Within PBEsol, tetragonal Sr$_{4}$Sb$_{2}$O in I4mm, no. 107 (biaxially strained by +2.4% in the (001) plane) is found to have an E$_{strain}$ of 9.045 meV per atom and an avg. in-plane stress (+ = tension) of 2.008 GPa.
Within PBEsol, CdZnSeTe in Pmm2 (+3% biaxial strain in the (001) plane, other dimensions held) is found to have an E$_{strain}$ of 15.00 meV per atom and an avg. in-plane stress (+ = tension) of 2.894 GPa.
orthorhombic BeZnTe$_{2}$ in Pmn2$_{1}$, no. 31 (under uniaxial strain of -2.4% in the [001] direction) was studied in vdW-DF2, where its E$_{strain}$ equals 2.465 meV per atom and its σ$_{uniaxial}$ (tensile > 0) equals -1.146 GPa.
trigonal silver phosphate in P$\bar{3}$m1, no. 164 (under uniaxial strain of +1% in the [11$\bar{2}$0] direction) was studied in r2SCAN+D4, where its E$_{strain}$ equals 0.289 meV per atom and its σ$_{uniaxial}$ (tensile > 0) equals 0.663 GPa.
AlB2-type magnesium diboride ([1$\bar{1}$00]–[11$\bar{2}$0] shear strain: +3%) was studied in CHGNet 0.3.0 (machine-learned potential), where its E$_{strain}$ equals 1.427 meV per atom and its tangential stress equals 1.658 GPa.
Within PBEsol, Cs3PS3 in R3m (-0.75% uniaxial strain along [1-100]) is found to have an E$_{strain}$ of 0.085 meV per atom and a σ$_{uniaxial}$ (tensile > 0) of -0.113 GPa.
4H-silicon carbide (biaxially strained by -1% in the (10$\bar{1}$0) plane) was studied in PET-MAD-S 1.6 (machine-learned potential), where its E$_{strain}$ equals 3.451 meV per atom and its avg. in-plane stress (+ = tension) equals -5.317 GPa.
rhombohedral K$_{2}$InBiCl$_{6}$ in R3, no. 146 ([11$\bar{2}$0]–[0001] shear strain: +1.12%) was studied in PBEsol, where its E$_{strain}$ equals 0.099 meV per atom and its tangential stress equals 0.086 GPa.
rhombohedral AuBiS$_{2}$ in R$\bar{3}$m, no. 166 (+1.5% equibiaxial strain in (0001), other strain components zero) was studied in r²SCAN, where its E$_{strain}$ equals 3.460 meV per atom and its avg. in-plane stress (+ = tension) equals 1.257 GPa.
Within mBEEF, BaSr2CaSe4 in P2/m (-1% uniaxial strain along [100]) is found to have an E$_{strain}$ of 0.667 meV per atom and a σ$_{uniaxial}$ (tensile > 0) of -0.642 GPa.
perovskite lanthanum scandate (+1.6% equibiaxial strain in (001), other strain components zero) was studied in r2SCAN+SOC, where its E$_{strain}$ equals 7.555 meV per atom and its avg. in-plane stress (+ = tension) equals 5.479 GPa.
WMo3S6Te2 in P3m1 (-1.2% biaxial strain in the (0001) plane) was studied in r2SCAN+rVV10, where its E$_{strain}$ equals 4.612 meV per atom and its avg. in-plane stress (+ = tension) equals -3.170 GPa.
Within PBEsol, MoN2 in P63/mmc (+2.4% uniaxial strain along [1-100], other dimensions held) is found to have an E$_{strain}$ of 8.256 meV per atom and a σ$_{uniaxial}$ (tensile > 0) of 12.35 GPa.
BN in F-43m (+2.4% uniaxial strain along [111]) was studied in non-SCC DFTB (tight binding), where its E$_{strain}$ equals 6.884 meV per atom and its σ$_{uniaxial}$ (tensile > 0) equals 13.70 GPa.
Al4NP2As in Pmm2 (-1% uniaxial strain along [001]) was studied in LDA, where its E$_{strain}$ equals 0.424 meV per atom and its σ$_{uniaxial}$ (tensile > 0) equals -0.728 GPa.
Cs2ThBr5I in I4mm, tetragonal (+1.6% axial strain in the [100] direction) was studied in PBEsol, where its E$_{strain}$ equals 0.384 meV per atom and its σ$_{uniaxial}$ (tensile > 0) equals 0.185 GPa.
Within LDA, orthorhombic indium(I) chloride in Cmcm, no. 63 (+1.5% equibiaxial strain in (001), other strain components zero) is found to have an E$_{strain}$ of 0.757 meV per atom and an avg. in-plane stress (+ = tension) of 0.807 GPa.
orthorhombic FrK$_{4}$Br$_{5}$ in Immm, no. 71 (under uniaxial strain of +1.2% in the [010] direction) was studied in PET-MAD-S 1.6+D3(BJ) (machine-learned potential), where its E$_{strain}$ equals 0.644 meV per atom and its σ$_{uniaxial}$ (tensile > 0) equals 0.416 GPa.
tetragonal NbRh$_{2}$Hg in I4/mmm, no. 139 (biaxially strained by -1% in the (001) plane) was studied in SevenNet-l3i5 (machine-learned potential), where its E$_{strain}$ equals 0.529 meV per atom and its avg. in-plane stress (+ = tension) equals -0.569 GPa.
tetragonal BeMgZn$_{2}$S$_{4}$ in P$\bar{4}$2m, no. 111 (-1.5% equibiaxial strain in (100), other strain components zero) was studied in PBEsol, where its E$_{strain}$ equals 4.461 meV per atom and its avg. in-plane stress (+ = tension) equals -2.641 GPa.
10H-ZnS in P63mc (+0.75% biaxial strain in the (11-20) plane) was studied in Stillinger-Weber (force field), where its E$_{strain}$ equals 0.667 meV per atom and its avg. in-plane stress (+ = tension) equals 0.718 GPa.
Within PBEsol, monoclinic indium disilicate in C2/m, no. 12 (under uniaxial strain of +1% in the [001] direction) is found to have an E$_{strain}$ of 0.541 meV per atom and a σ$_{uniaxial}$ (tensile > 0) of 1.455 GPa.
tetragonal Ag$_{2}$CuSiTe$_{4}$ in I$\bar{4}$2m, no. 121 (under uniaxial strain of +3% in the [001] direction) was studied in PET-OMAD-S (machine-learned potential), where its E$_{strain}$ equals 2.602 meV per atom and its σ$_{uniaxial}$ (tensile > 0) equals 1.029 GPa.
orthorhombic GaAlB$_{2}$Sb$_{4}$ in Pmm2, no. 25 (+3% equibiaxial strain in (001), other strain components zero) was studied in optPBE-vdW, where its E$_{strain}$ equals 17.95 meV per atom and its avg. in-plane stress (+ = tension) equals 3.679 GPa.
monoclinic magnesium metasilicate in C2/m, no. 12 (biaxially strained by +0.8% in the (001) plane) was studied in PBEsol, where its E$_{strain}$ equals 1.005 meV per atom and its avg. in-plane stress (+ = tension) equals 2.356 GPa.
orthorhombic In$_{4}$PAsSb$_{2}$ in Pmm2, no. 25 (biaxially strained by +1% in the (001) plane) was studied in r²SCAN, where its E$_{strain}$ equals 1.344 meV per atom and its avg. in-plane stress (+ = tension) equals 0.693 GPa.
Within PBEsol, monoclinic Ag$_{2}$B$_{2}$SeTe$_{3}$ in C2, no. 5 (biaxially strained by +3% in the (001) plane) is found to have an E$_{strain}$ of 9.728 meV per atom and an avg. in-plane stress (+ = tension) of 2.101 GPa.
Within PBEsol, Cd3HgTe4 in R3m (+2.25% uniaxial strain along [1-100]) is found to have an E$_{strain}$ of 2.175 meV per atom and a σ$_{uniaxial}$ (tensile > 0) of 0.920 GPa.
Within PBEsol, orthorhombic Rb$_{2}$Li$_{2}$TeSe in Imma, no. 74 (under uniaxial strain of +2% in the [001] direction) is found to have an E$_{strain}$ of 0.777 meV per atom and a σ$_{uniaxial}$ (tensile > 0) of 0.423 GPa.
Within r²SCAN, tetragonal GaAlN$_{2}$ in P4/mmm, no. 123 (under uniaxial strain of +1.5% in the [100] direction) is found to have an E$_{strain}$ of 2.940 meV per atom and a σ$_{uniaxial}$ (tensile > 0) of 6.981 GPa.
Within TM, tetragonal AgInSn$_{2}$ in P4/mmm, no. 123 ([100]–[001] shear strain: +6.75%) (remark: doubtful) is found to have an E$_{strain}$ of 3.948 meV per atom.
Within PET-OMat-S (machine-learned potential), tetragonal WPtAg in P4/nmm, no. 129 (biaxially strained by -2.4% in the (001) plane) is found to have an E$_{strain}$ of 20.03 meV per atom and an avg. in-plane stress (+ = tension) of -8.510 GPa.